With PBEsol, we obtain for the (010) GaCd₂CuS₄ surface (space group Cm) (t_film = 7.8 Å) a specific surface energy of 0.35 J/m^2.
With r²SCAN, we obtain for the (0001) surface of Ca6Sn2O (space group P-3m1) (11.3 Å film) a specific surface energy of 0.82 J/m^2.
Calculations on the (010) Li₃BrI₂ surface (space group Imm2) (t_film = 13.1 Å) with PET-MAD-S 1.6 (machine-learned potential) yield a specific surface energy of 0.17 J/m^2.
Calculations on the (110) surface of K2MnHgCl6 (space group P-1) (7.2 Å film) with HISS (remark: not the ground state; doubtful: it includes the strain energy of another functional's geometry) yield a specific surface energy of 0.06 J/m^2.
With HSE06, we obtain for the (101̄0) InNi₂Y surface (space group P6₃/mmc) (t_film = 11.3 Å) (remark: doubtful: it includes the strain energy of another functional's geometry) a specific surface energy of 1.62 J/m^2.
With EAM (force field), we obtain for the (311) CuAu₃ surface (space group Pm3̄m) (t_film = 6.0 Å) a specific surface energy of 1.55 J/m^2.
With r²SCAN, we obtain for the (111) surface of Na (space group Im-3m) (9.6 Å film) a specific surface energy of 0.27 J/m^2. As measured, Na (bcc, Im-3m) has a mean surface energy of 0.273 J/m² (polycrystal, ultrasonic measurement).
Calculations on the (001) surface of MnSi2 (space group I4/mmm) (7.3 Å film) with LDA (VWN) (remark: doubtful: it includes the strain energy of another functional's geometry) yield a specific surface energy of 2.39 J/m^2.
Calculations on the (110) surface of YPtGa4 (space group Cmcm) (12.2 Å film) with r2SCAN+SOC (remark: doubtful: it includes the strain energy of another functional's geometry) yield a specific surface energy of 1.22 J/m^2.
With r2SCAN+D3(BJ), we obtain for the (112̄0) CdK₂Rb₂P₂ surface (space group R3̄m) (t_film = 14.5 Å) a specific surface energy of 0.36 J/m^2.
With LDA, we obtain for the (112̄0) Au₂MgCa surface (space group R3̄m) (t_film = 9.3 Å) (remark: doubtful: it includes the strain energy of another functional's geometry) a specific surface energy of 0.99 J/m^2.
With PBEsol, we obtain for the (110) Al₃AgY₄ surface (space group P4/mmm) (t_film = 10.0 Å) a specific surface energy of 1.20 J/m^2.
With HSE06, we obtain for the (11-20) surface of Pb2CdSeTe2 (space group P3m1) (6.6 Å film) a specific surface energy of 0.32 J/m^2.
With vdW-DF-C09, we obtain for the (010) ScY₂LaO₆ surface (space group Cm) (t_film = 5.6 Å) (remark: doubtful: it includes the strain energy of another functional's geometry) a specific surface energy of 1.48 J/m^2.
Calculations on the (100) surface of Sr2Ni3 (space group Immm) (8.4 Å film) with BLYP yield a specific surface energy of 0.98 J/m^2.
With r²SCAN, we obtain for the (110) NiK₂F₆ surface (space group Fm3̄m) (t_film = 11.4 Å) a specific surface energy of 0.24 J/m^2.
Calculations on the (100) Ga₂ZnTi₅ surface (space group I4/mmm) (t_film = 9.9 Å) with HISS (remark: doubtful: it includes the strain energy of another functional's geometry) yield a specific surface energy of 1.87 J/m^2.
With r2SCAN+D3(BJ)-ATM, we obtain for the (010) BeMgSe₂ surface (space group Cm) (t_film = 3.8 Å) a specific surface energy of 0.46 J/m^2.
With HSEsol+SOC, we obtain for the (001) LaBrI₂ surface (space group P2₁/m) (t_film = 22.5 Å) (remark: doubtful: it includes the strain energy of another functional's geometry) a specific surface energy of 0.07 J/m^2.
Calculations on the (100) surface of La2STe2 (space group Cmc21) (9.0 Å film) with PBEsol yield a specific surface energy of 0.65 J/m^2.
Calculations on the (112̄0) ZnCuAs surface (space group P6₃mc) (t_film = 6.2 Å) with PBEsol yield a specific surface energy of 0.67 J/m^2.
With WC, we obtain for the (101̄0) Sn₆InCu₃Au₂ surface (space group P3̄m1) (t_film = 11.2 Å) (remark: doubtful: it includes the strain energy of another functional's geometry) a specific surface energy of 0.66 J/m^2.
Calculations on the (101) PdRh₄Ta₅ surface (space group P4/mmm) (t_film = 11.2 Å) with HSE03 (remark: doubtful: it includes the strain energy of another functional's geometry) yield a specific surface energy of 2.72 J/m^2.
With PET-OMat-S (machine-learned potential), we obtain for the (010) BaO₃ surface (space group Aea2) (t_film = 7.1 Å) a specific surface energy of 0.36 J/m^2.
Calculations on the (110) Ir₂MnHf₃ surface (space group P4/mmm) (t_film = 9.2 Å) with PET-OMat-S (machine-learned potential) yield a specific surface energy of 1.74 J/m^2.
Calculations on the (311) Sn₂Rh surface (space group Fm3̄m) (t_film = 11.4 Å) with r²SCAN yield a specific surface energy of 1.09 J/m^2.
Calculations on the (110) surface of In2Ti2O7 (space group C2/m) (5.2 Å film) with MS-B86bl (remark: doubtful: it includes the strain energy of another functional's geometry) yield a specific surface energy of 0.74 J/m^2.
Calculations on the (112̄0) VCaGe₃ surface (space group P6₃/mmc) (t_film = 6.1 Å) with PBEsol yield a specific surface energy of 1.40 J/m^2.
With PET-OMat-S (machine-learned potential), we obtain for the (010) AlAg₂Te₃ surface (space group Cc) (t_film = 6.6 Å) a specific surface energy of 0.29 J/m^2.
Calculations on the (010) CuPt₂Co₂ surface (space group Imm2) (t_film = 3.6 Å) with PBEsol yield a specific surface energy of 2.19 J/m^2.
With r²SCAN, we obtain for the (010) Sn₃Pd₂Ca₃ surface (space group C2/m) (t_film = 11.5 Å) a specific surface energy of 1.14 J/m^2.
With HISS, we obtain for the (110) AgRbC₂ surface (space group P4/mmm) (t_film = 9.5 Å) (remark: doubtful: it includes the strain energy of another functional's geometry) a specific surface energy of 0.14 J/m^2.